First-principles data

compound & system & functional & r(Mo–Cl) of the scissile bond [angstrom] & Mayer bond order of the Mo–Cl bond broken in the reaction & r(H–O) of the scissile bond [angstrom] & Mayer bond order of the H–O bond broken in the reaction & distance between the Mo and O atoms that become bonded in the reaction [angstrom] & Mayer bond order of the Mo–O bond formed in the reaction \\
\hline
complex formed between MoOCl$_4$ and HOSiH$_2$OSiH$_2$OH in the gas phase before they react to yield MoO(OSiH$_2$OSiH$_2$OH)Cl$_3$ and HCl & singlet; path: proton relay through the neighboring OH; second reactant: a molecular model of a pair of neighbouring silanols; surface modeled: silica & ωB97X-D3(BJ) & 2.34 & 0.96 & 0.97 & 0.91 & 2.40 & 0.22 \\